First-principles data

triclinic CaSrSi4O10 (space group P1, No. 1) / MACE-MPA-0 (machine-learned potential) (remark: doubtful) / volume per atom 10.7 Å^3/atom
triclinic NdLa3Te4Cl4 (space group P-1, No. 2) / hybrid DFT (HSE06) (remark: doubtful: it includes the strain energy of another functional's geometry) / ΔE vs. I4mm order -0.413 meV per atom
bromoform (CHBr3) (space group P63, No. 173), at p = 2 GPa / rVV10 / volume per atom 20.8 Å^3/atom
tetragonal MnTa2 (space group I4/mmm, No. 139) / AM05 / volume per atom 15.1 Å^3/atom
trigonal Zr5Se8Te2 (space group P3m1, No. 156), -3% (0001) biaxial strain / optB88-vdW / calculated band-gap energy 0.00 eV
tetragonal MnSrP (space group P4/nmm, No. 129), at p = 3 GPa / DFT (LDA) / volume per atom 19.5 Å^3/atom
trigonal CuHgBrI (space group P3m1, No. 156) / DFT (r2SCAN) / volume per atom 32.2 Å^3/atom
3C-SiC (space group F-43m) / DFT (r2SCAN) / relative energy vs. the P63mc polymorph 0.15 meV per atom
orthorhombic Al4Ga4P5As3 (space group Pmm2, No. 25), at p = 2 GPa / DFT (r2SCAN) / unit-cell parameter a 3.891 angstrom / b 7.783 angstrom / c-axis length 10.97 angstrom / crystallographic density Dx 3.830 g/cc / average nearest-neighbor distance 2.367 angstrom / shortest As–X distance (X in the first shell) 2.414 angstrom
tetragonal AlRh2Fe (space group P4/mmm, No. 123) / WC (remark: doubtful: it includes the strain energy of another functional's geometry) / formation enthalpy -0.54 eV per atom
trigonal Hf3SeTe5 (space group P3m1, No. 156) / HSE06+D3(BJ) / calculated band-gap energy 0.00 eV
rhombohedral Sb4SSeTe4 (space group R3m, No. 160) / rev-vdW-DF2 / volume per atom 30.1 Å^3/atom
orthorhombic Pd5Ni5Nb2 (space group Pmmm, No. 47) / DFT (LDA) (remark: doubtful: it includes the strain energy of another functional's geometry) / formation enthalpy -0.23 eV per atom
InSb3Al4N8 (space group R3m) / PET-OMat-S (machine-learned potential) / volume per atom 14.7 Å^3/atom
monoclinic Nb2V2S5Se3 (space group Pm, No. 6), in the ferromagnetic phase / HSE06+D3(BJ) / largest single-site spin moment (m_max) 1.672 μ_B
trigonal TiSeO (space group P31, No. 144), in the GeSeO lattice / DFT (PBEsol) / hole effective mass mh* harmonically averaged over directions 0.945 m₀ / elastic constant C11 -10.87 GPa / elastic constant C12 -6.21 GPa / elastic constant C13 -16.90 GPa / elastic constant C33 22.20 GPa
tetragonal Pt5Mo (space group P4/mmm, No. 123) / PET-OMat-S (machine-learned potential) (remark: without LO-TO splitting) / highest optical phonon frequency at Γ 213 cm⁻¹
orthorhombic Al2V2FeMn3 (space group Fmmm, No. 69) / DFT (PBEsol) (remark: doubtful) / formation enthalpy -0.31 eV per atom
tetragonal BaKI2Br (space group P4/mmm, No. 123), at p = 1.5 GPa / DFT (r2SCAN) / crystallographic density Dx 3.286 g/cc / average nearest-neighbor distance 3.403 angstrom / closest interatomic contact involving barium 3.016 angstrom
orthorhombic AgNi3Fe (space group Cmcm, No. 63) / vdW-DF / total magnetic moment per atom 0.92 μB per atom
tetragonal Al8W (space group I4/mmm, No. 139) / DFT (PBEsol) / density of electronic states g(E) within roughly 0.2 eV on either side of the Fermi level 0.491 states/eV per atom
tetragonal BiLa5Se4 (space group I4/m, No. 87) / DFT (r2SCAN) / density of electronic states g(E) within roughly 0.2 eV on either side of the Fermi level 0.542 states/eV per atom
monoclinic Pb4AgAuNi2 (space group P2/m, No. 10) / r2SCAN+rVV10 (remark: doubtful) / density of electronic states g(E) within roughly 0.2 eV on either side of the Fermi level 0.554 states/eV per atom
cubic NiPtBa2S6 (space group Fm-3m, No. 225), at p = 2 GPa / DFT (r2SCAN) / volume per atom 20.9 Å^3/atom